Within HISS, a Si dangling bond (backed by three Si, a centre of the Pb family) near the interface of structural model 3 of the Si(001)/SiO₂ interface (0.9 Å into the Si from interface 1, total charge 0, reaction: Si-H + HCl → Si-Cl + H2) (remark: one path at one site in one model; not checked against measurements) is found to have an E_rel of the initial state (ref. charge-neutral passivated site alone and free HCl) of 0.68 eV, a transition-state energy ETS referenced to the isolated neutral passivated dangling bond and HCl(g) of 1.77 eV, a final-state energy minus the summed energies of the separate neutral passivated site and gas-phase HCl molecule of -0.06 eV and a reaction energy referenced to isolated reactants, with the products fully separated of -0.40 eV.